DFT results

a regular C-C bond with added 2 F near the interface of SiO2 on the polar faces of 4H-SiC (model 4) (d = 1.1 Å into 4H-SiC, interface 1: SiO$_{2}$/Si-face 4H-SiC(0001)) was studied in TASK (remark: one site in one model; the passivant doesn't stay bonded at the defect; the defect moves or rebonds away from this site; the same calculation in HSE06 missed its lab check), where its transition level above valence band of 4H-SiC (+1/0) equals 0.42 eV and its transition level above valence band of 4H-SiC (0/-2) equals 1.25 eV.

Within HSE06, interstitial hydrogen near the 4H-SiC(0001)/Al$_{2}$O$_{3}$ interface (4.8 Å into the 4H-SiC from interface 2, the C face, (000-1), of 4H-SiC against Al2O3, bonded to 1 C + 1 Si at charge +1, bonded to 3 Si at charge -1) (remark: one site in one model; this method missed its lab check) is found to have a transition level above valence band of 4H-SiC (+1/-1) of 1.78 eV, a transition level below conduction band of 4H-SiC (+1/-1) of 1.36 eV, a transition level above valence band of amorphous Al2O3 (+1/-1) of 4.32 eV and a transition level below conduction band of amorphous Al2O3 (+1/-1) of 1.11 eV.